Calculated properties

Q: What does DFT (r2SCAN) give for an O atom (bonded to 2 In and 2 Zn; 3.02 Å from the defect) at an O vacancy (charge +2; the missing O was bonded to 3 In; nearest metals In at 2.0 Å, In at 2.3 Å, Zn at 3.3 Å, In at 3.3 Å and In at 3.6 Å) in In-Zn-O in the amorphous phase (In:Zn at. ratio 2:1) (remark: such values missed their lab check; a learned potential made the glass; the structure isn't a minimum in HSE06; includes a lasting rearrangement of the glass)?
A: The nuclear quadrupole coupling constant C_Q of ¹⁷O is -2.29 MHz and the electric field gradient asymmetry parameter is 0.76.

Task: estimate the DFT (r2SCAN) result for an O atom (bonded to 2 In and 1 Ga; to 2 In and 2 Ga without the defect; 3.19 Å from the defect) at an O vacancy holding two H (charge +2; as one H on metal and a hydroxyl; the missing O was bonded to 2 In and 1 Ga; nearest metals Ga at 1.9 Å, In at 2.2 Å, In at 2.2 Å, In at 3.4 Å and In at 3.7 Å) in In-Ga-O in the amorphous phase (In:Ga at. ratio 2:1) (remark: such values missed their lab check; a learned potential made the glass).
Answer: nuclear quadrupole coupling constant C_Q of ¹⁷O 3.67 MHz and electric field gradient asymmetry parameter 0.25